Calculated properties

Crystal	Symmetry	System	Theory	Remark	Result
Sc3GeTe2	No. 15	nickel replacing germanium, 1-in-6 replacement	r2SCAN+rVV10	doubtful	substitutional energy 2.22 eV
Ni2CuSn4	No. 166	(10-11) facet, 3.6 Å slab	LDA	-	density of states within about 0.2 eV of the Fermi energy 0.669 states/eV per atom
Ca3Ni3Ga8	No. 2	zinc replacing gallium (7-fold site), 1-in-16 replacement	r2SCAN	-	density of states within about 0.4 eV of the Fermi energy 0.335 states/eV per atom
Al3B3P4As2	No. 156	neutral boron vacancy (next to 4 P), pure-element reservoirs, 48-atom supercell	r2SCAN	doubtful	formation energy E_f 2.28 eV
HgSnAs2	No. 122	germanium replacing tin, 1-in-8 replacement	r2SCAN	-	a-axis length 6.139 Å; unit cell dimension c 11.95 Å; average distance from the impurity site to the 4 nearest atoms 2.476 Å; atomic volume change ΔΩ/Ω0 -1.400 %
W3Al	Pm-3n	Cd substituting for Al, 1 in 8	PBEsol	-	density of states within about 0.4 eV of the Fermi energy 0.375 states/eV per atom
CaScSb	No. 139	-	r2SCAN	-	average volume per atom 27.7 A^3/atom
NiCu2Si	Fmmm	-	SOGGA	-	density of states within about 0.4 eV of the Fermi energy 0.369 states/eV per atom
ZrPtZn	No. 189	-	r2SCAN	-	mass per unit volume 11.19 g/cm^3; mean nearest-neighbour distance 2.685 Å; a-axis length 7.183 Å; unit cell dimension c 3.503 Å; mean interatomic distance between zinc and its 4 nearest neighbouring atoms 2.631 Å
WC-type TaN	-	iridium replacing tantalum, 1-in-18 replacement	r2SCAN+SOC	doubtful: it includes the strain energy of another functional's geometry	substitutional energy 4.90 eV
tetragonal CsSrCl3	-	(100) facet, 3.9 Å slab	PBEsol	-	ionization potential (IP) 6.36 eV
VAu3	No. 139	silver replacing gold (site 1 of 2), 1-in-24 replacement	r2SCAN	-	a-axis length 4.130 Å; unit cell dimension c 7.918 Å; average distance from the impurity site to the 12 nearest atoms 2.877 Å; atomic volume change ΔΩ/Ω0 0.005 %
VCu4Ru4	No. 139	-	HSE06	-	computed bandgap energy 0.00 eV
K3ZrNb2O9	No. 164	neutral nitrogen interstitial, pure-element reservoirs, 30-atom supercell	r2SCAN+D3(BJ)+SOC	-	formation energy E_f 1.37 eV
ThPb3	-	thin film exposing the (111) face, about 11 Å thick, with bismuth in place of the outermost lead	PBEsol	doubtful	density of states within about 0.2 eV of the Fermi energy 0.744 states/eV per atom
Bi2PoSe2	No. 160	-	PET-MAD-S 1.6+D3(BJ) (machine-learned potential)	-	average volume per atom 30.9 A^3/atom